DFT results

Q: What does r2SCAN+D3(BJ) give for a sheet of 10H-PbI2 in P3m1 (3 layers)?
A: The valence band maximum below the vacuum level is 6.5 eV.